Simulation summary

When a Zn atom (bonded to 4 O; to 5 O without the defect; 3.64 Å from the defect) at an O vacancy with one H 3.7 Å away (charge -1; as H on metal; the missing O was bonded to 2 Ga and 1 Zn; the metals nearest to the vacant site are Zn at 1.4 Å, In at 1.9 Å, Zn at 2.3 Å, Ga at 3.0 Å and Zn at 3.3 Å) in amorphous In-Ga-Zn-O (In:Ga:Zn = 1:1:2) is calculated with r²SCAN (remark: not checked against measurements; a learned potential made the glass; metals trap two of the electrons, and in HSE06 such forms are almost never as stable as charge +1; without the cell's charged background, about 0.2 eV higher per unit of positive charge; with the core hole its sign may differ), the ΔE_B(Zn 1s, initial state) with respect to the pristine-film Zn average is 0.05 eV and the Zn 1s binding energy shift without final-state effects, relative to the same atom in the absence of the defect is 0.17 eV.
When the reaction H2S(g) → SH* + H* (dissociative adsorption; SH goes to the Ga atom and H to the P atom) at two bonded surface atoms (bare Ga and bare P) on pristine (110) facet of GaP (computational cell spanning 1.25 nm^2) is calculated with r2SCAN+rVV10, the saddle-point distance R(S···Ga) of the bond formed in the reaction is 2.38 angstrom, the saddle-point distance R(H···P) of the bond formed in the reaction is 1.65 angstrom, the saddle-point distance R(S···H) of the bond broken in the reaction is 1.80 angstrom and the lower limit of the transition-state imaginary vibrational frequency is 890 1/cm.
We ran r²SCAN on a vacancy of Si next to interstitial H in β-Si3N4 (space group P63/m) (net spin 1 μB at charge 0 and 0 μB at charge -1) (remark: such values missed their lab check) and found that its effective vibrational energy ħΩ of the charge 0 state along the 0/-1 configuration coordinate is 60 meV, its E_rel (q = -1, from the q = 0 geometry) is 0.76 eV, its dimensionless Huang–Rhys coupling constant S for the defect relaxing in charge state -1 from its charge 0 geometry is 8.9, its effective vibrational energy ħΩ of the charge -1 state along the 0/-1 configuration coordinate is 76 meV and its PL band width W(0 K) for electron capture by the 0 state is 0.64 eV.
We ran transition-state theory on RPBE//r2SCAN+rVV10 on the etch step (*O)3Si(OH) + HF(g) + H2O(g) → (*O)2SiF(OH) + *OH + H2O(g) (HF breaking the Si-O back bond, with H2O as the proton's relay) on α-SiO₂ (quartz) (101̄0) with 7.6 vicinal Si–OH per nm² (lateral cell size: 1.31 nm²) (remark: r2SCAN+rVV10 missed its lab check on barriers; a higher saddle may lie on the way) and found that its log10 of the rate constant in s⁻¹ for passage from the adsorbed state through the TS at 25 °C is -30.5, its log10 of the rate constant in s⁻¹ for passage from the adsorbed state through the TS at 250 °C is -12.2 and its log10 of the rate constant in s⁻¹ for passage from the adsorbed state through the TS at 600 °C is -2.5.
When the W interstitial embedded within the layer of free-standing monolayer WSi₂N₄ is calculated with rev-vdW-DF2, the equilibrium charge state at midgap is 0.00 e.
We ran HISS on H interstitial (H_i) near the interface, o-Hf₀.₅Zr₀.₅O₂(100) on a-Al₂O₃ (d = 0.1 Å from interface 1 into a-Al₂O₃, bonding: 1 O (q = +1), 2 Al (q = -1)) (remark: one site in one model; its depth differs with its charge; the same calculation in HSE06 missed its lab check) and found that its ε(+1/-1) above the valence band of orthorhombic-phase Hf₀.₅Zr₀.₅O₂ is 4.74 eV.
When the etch step (*Si)2(*SiCl)CCl → the surface without it + CCl2(g) (CCl2 leaving, with its neighbour's Cl; C in place of the reacting Si atom) on Cl-terminated Si(100)-(2×1) (one Cl per dimer atom) (lateral cell size: 1.18 nm²) is calculated with RPBE//r2SCAN+rVV10 (remark: r2SCAN+rVV10 missed its lab check on barriers; a spin crossing wasn't calculated; for the first to leave a perfect terrace; other bonds change too; the products lie above the transition state; the saddle covers only part of the step), the ΔE_overall (maximum of later-state minus earlier-state energy, incl. desorption) is 5.84 eV.
We ran transition-state theory on RPBE with r2SCAN+rVV10's prefactor on a single Au adatom on Pt(111) under 1.5% of biaxial compression (remark: not checked against measurements) and found that its Γ_hop per path in the easiest direction at 25 °C is 4.5e+09 s⁻¹, its Γ_hop per path in the easiest direction at 100 °C is 1.4e+10 s⁻¹ and its Γ_hop per path in the easiest direction at 250 °C is 5.3e+10 s⁻¹.
When a Cu dopant on a Ga site in CuAu-type InGaAs₂ (spin state with total moment 1 μB for defect charge -1 and 0 μB for defect charge -2) is calculated with HSE (remark: such barriers missed their lab check, and real ones can be far lower), the ΔE_b for electron capture, q = -1 (classical, from potential energy curves along the configuration coordinate) is 0.01 eV, the Marcus electron-capture barrier, q = -1 is 0.01 eV and the Marcus barrier height for hole trapping at the defect with charge -2 is 0.36 eV.
We ran optB88-vdW//rev-vdW-DF2 on the reaction SiHCl3* → SiHCl2* + Cl* on Si-terminated MnP-type RhSi(011) (axes b < a < c) precovered with 7.6 Cl per nm² (periodic surface cell of 1.58 square nanometres) (remark: the same calculation in rev-vdW-DF2 missed its lab check on clean surfaces' barriers; the layer rearranges into a higher form than its reference, and a lower one may exist) and found that its barrier height from the adsorbed reactant to the transition state is 2.15 eV and its E_a,app (from the gas-phase reactant) is 1.69 eV.
We ran rev-vdW-DF2 on CH3O adsorbed on Rh(111) precovered with 1.3 hfac per nm² (1.57 nm² cell, hfac: hexafluoroacetylacetonate) and found that its shortest O-Rh distance (adsorbate O, surface Rh) is 2.12 angstrom, its C–H bond length in the adsorbate is 1.10 angstrom and its C–O bond length in the adsorbate is 1.44 angstrom.
We ran r2SCAN+rVV10 on a Si atom (bonded to 4 Mo of the surface) of reacted SiI4 (split into Si (on Mo) and 4 × I (on Mo)) on bare (110)-oriented molybdenum surface (adsorbed at a surface density of 0.89 × 10¹⁴ per cm²) (remark: other products may be lower) and found that its smallest r(Si–Mo) to a substrate atom is 2.47 angstrom, its longest adsorbate–surface Si–Mo bond is 2.98 angstrom and its vertical position with respect to the top non-H surface atom prior to adsorption is 1.9 angstrom.
When the elementary step *Al(CH₃CH(CH₂)CH₃)F → *Al(CH₃CH(CH₂)CH₃) + *F on the Al termination of NiAl(100) is calculated with optB88-vdW//rev-vdW-DF2 (remark: the same calculation in rev-vdW-DF2 missed its lab check), the barrier height from the adsorbed reactant to the transition state is 0.34 eV.
When Ni at a substitutional site in diamond (carbon) (-1 charge state with 3 unpaired e⁻) is calculated with HSE06 (partly with r2SCAN force constants) + T-matrix (remark: not checked against measurements; leaves out scattering by the defect's spin or reorientation; from a small supercell, whose images affect the defect strongly), the lowest resonance frequency of phonon scattering from scattering phase shifts, sharp and broad resonances alike is 8.1 THz.
When a surface Al atom (bonded to 3 N and F; 1.8 Å below the adsorbate-free surface's top heavy atom; one of 2 alike) beside intact adsorbed H2S on AlN(0001) with 3/4 ML of F (1 ML = one per top-layer Al atom) (adsorbed at a surface density of 1.00 × 10¹⁴ per cm²) is calculated with HSE06 ΔSCF on r2SCAN+rVV10 geometries (remark: its lab check passed, but had no case like this; the slab has an unscreened polarization field; the slab's own field lowers the top's lines by roughly 0.55 eV against the substrate's; its calibration, in a metal, may not carry over; a bond of the surface opens), the Al 2p3/2 binding energy (referenced to the vacuum level of the adsorbate-free surface, calibrated to one measured line) is 80.99 eV.
When monoclinic Hf₀.₇₅Zr₀.₂₅O₂, space group P21/c, doped with calcium (3.12% of cation sites) and containing 1.56% compensating oxygen vacancies (stress-free, Hf₂₃Zr₈CaO₆₃ SQS supercell, one configuration) is calculated with r2SCAN+rVV10 (remark: not checked against measurements), the Hill average of the bulk modulus, K_H is 189 GPa and the isotropic aggregate shear modulus, (G_V + G_R)/2 is 97 GPa.
When ZnTe (F-43m) with Cl on 3.12% of the Te sites (5.6×10²⁰ cm⁻³) (periodic array of neutral dopants, at the undoped r2SCAN+rVV10 lattice, no spin-orbit coupling) is calculated with TASK on r2SCAN geometries (remark: not checked against measurements), the ΔE_VBM (doped minus undoped, host cores aligned) is -0.086 eV, the valence-band-edge spectral weight after doping is 95 %, the chlorine character of the valence band edge is 0.4 %, the change in CBM energy due to doping, with the host atom cores as reference is -0.361 eV, the spectral weight retained by the conduction band edge is 58 % and the Cl character of the CBM is 4.0 %.
We ran DD-RSH-CAM on interstitial Ru in ferroelectric LiTaO3 (space group R3c) (remark: a lower state may be missing; this method missed its lab check on levels) and found that its PL band width W(300 K) for electron capture by the +4 state is 0.68 eV.
When the reaction AlH(CH3)I* → AlH(CH3)* + I* on Al/Cu-terminated θ-CuAl2(101) is calculated with optB88-vdW//rev-vdW-DF2 (remark: this method puts whole depositions too far uphill), the reaction energy relative to isolated adsorbed species, without coadsorbate interactions is -0.07 eV.
When the P-Be pair (P_In–Be_In) in zinc-blende indium phosphide (space group F4̄3m, cubic) (charge +1, atom: Be with 4 P at 2.19 to 2.49 Å, part of the defect) is calculated with r2SCAN ΔSCF (remark: such values missed their lab check, which had only other elements; one k-point can split like atoms by about 0.3 eV; functionals differ on Be's initial-state shifts), the initial-state contribution to the Be 1s core-level shift relative to substitutional Be on the In site in charge state -1 is 0.63 eV and the final-state screening term in ΔE_B(Be 1s) relative to Be_In(q = -1) is 0.10 eV.
We ran r2SCAN + T-matrix and Boltzmann transport on Sr at a substitutional site in α-germanium (1×10²⁰ cm⁻³ defects in the -2 charge state, Sr displaced on relaxation into an interstitial–vacancy-like pair, without phonon–carrier scattering) (remark: this method missed its lab check on dopants that give free carriers; rough, as an atom is too loosely held to be harmonic) and found that its lattice thermal conductivity κ_L at 200 K is 26.8 W/m-K, its lattice thermal conductivity κ_L at 400 K is 17.5 W/m-K and its lattice thermal conductivity κ_L at 600 K is 13.4 W/m-K.
We ran r²SCAN on zb-GaN:Mg,Sn with Mg on 12.5% and Sn on 12.5% of cation sites (stress-free, Ga₃₆Mg₆Sn₆N₄₈ SQS supercell, one configuration) (remark: not checked against measurements) and found that its energy above the wurtzite phase is -1.3 meV per formula unit.
We ran harmonic transition-state theory on r2SCAN+rVV10//rev-vdW-DF2 on O₃(ads) → O₂(ads) + O(ads) on Ru(0001) at an O precoverage of 9.8 nm⁻² (periodic surface cell of 1.02 square nanometres) (remark: the same calculation in rev-vdW-DF2 missed its lab check on clean surfaces' barriers; any barrier to entering the layer is left out; no saddle was found on the path) and found that its log10 of the reactive sticking coefficient at 300 °C, neglecting site blocking by the layer is 0.0.
We ran rev-vdW-DF2 on the reaction Al(N(CH3)2)(EtCp)* → Al(N(CH3)2)* + (EtCp)* on Al-terminated Ni2Al3(10-11) and found that its breaking Al-C bond distance at the TS is 2.68 angstrom, its magnitude of the imaginary frequency at the transition state in the rigid-slab approximation is 61 1/cm, its q_Bader(ads) at the TS is -2.30 e and its ΔZPE‡ (forward) is -0.01 eV.